First-principles data

HISS gives a thin film exposing the (111) face of vanadium (~8 Å thick, outermost V replaced by W) a DOS within ~0.2 eV of E$_F$ of 0.674 states/eV per atom.

r2SCAN gives a thin film exposing the (100) face of YRh$_2$Ga$_2$ (film thickness ~8 Å, plane indexed on the ordered lattice, Al replacing the outermost Ga atoms) a DOS within ~0.2 eV of E$_F$ of 0.472 states/eV per atom.

r2SCAN predicts that a thin film exposing the (100) face of Zr$_2$Sn (~8 Å thick) has a DOS within ~0.2 eV of E$_F$ of 1.235 states/eV per atom.

LDA predicts that the (100) face of Ag$_7$Cu$_2$ (No. 12) (8.6-Å-thick slab) has a DOS within ~0.2 eV of E$_F$ of 0.278 states/eV per atom.

HSE06 predicts that the (100) face of ordered Mg$_{0.6}$Zn$_{0.4}$ (No. 71) (6.6-Å-thick slab) (remark: doubtful) has a DOS within ~0.2 eV of E$_F$ of 0.378 states/eV per atom.

PBEsol predicts that the (101) surface of ScGe (I41/amd) (7.6 Å film) has a DOS within ~0.2 eV of E$_F$ of 0.691 states/eV per atom.

PBEsol gives the (11$\bar{2}$0) face of BaLa$_2$Pt (No. 166) (6.3-Å-thick slab) a DOS within ~0.2 eV of E$_F$ of 1.849 states/eV per atom.

r2SCAN gives the (001) face of ZrNiSi (No. 139) (12.9-Å-thick slab) a DOS within ~0.2 eV of E$_F$ of 0.544 states/eV per atom.

BEEF-vdW gives a thin film exposing the (110) face of IrCu (approximately 8 Å in thickness, {110}-oriented in the parent tetragonal frame, ruthenium in place of the outermost copper) a DOS within ~0.2 eV of E$_F$ of 1.321 states/eV per atom.

PBEsol gives the (11-20) surface of Co3Ni2Ag (P-6m2) (5.1 Å film) a DOS within ~0.2 eV of E$_F$ of 1.189 states/eV per atom, a degree of spin polarisation around E$_F$ of -70.90 % and a highest spin moment of any atom of 1.905 μ_B.

HSE06+D3(BJ) gives a two-dimensional crystal of Eu$_3$Bi$_2$S$_4$F$_4$ (No. 139) (thickness 1 layer) (remark: doubtful) a DOS within ~0.2 eV of E$_F$ of 0.395 states/eV per atom.

r2SCAN gives the (010) surface of FeCo5Al6 (Cmmm) (6.0 Å film) a DOS within ~0.2 eV of E$_F$ of 0.535 states/eV per atom, a degree of spin polarisation around E$_F$ of -17.53 % and a highest spin moment of any atom of 2.399 μ_B.

HSE06 gives a thin film exposing the (110) face of CaScAu$_4$ (~10 Å thick, outermost Au replaced by Pd) (remark: doubtful) a DOS within ~0.2 eV of E$_F$ of 0.361 states/eV per atom.

HSE06 gives Ca$_4$YSe$_5$ (No. 87) a DOS within ~0.2 eV of E$_F$ of 0.218 states/eV per atom.

optPBE-vdW predicts that the (001) face of Mn$_3$Co$_2$ (No. 15) (11.7-Å-thick slab) (remark: doubtful) has a DOS within ~0.2 eV of E$_F$ of 1.336 states/eV per atom, a degree of spin polarisation around E$_F$ of -3.21 % and a highest spin moment of any atom of 3.159 μ_B.

HISS predicts that a thin film exposing the (001) face of Pt$_3$AgCu$_8$ (roughly 13 Å in thickness, a {111} face of the cubic parent, outermost copper substituted with cobalt) (remark: doubtful: the cells may differ in a second way, such as a distortion that only some of them made, so their differences needn't come from the stated change) has a DOS within ~0.2 eV of E$_F$ of 0.270 states/eV per atom.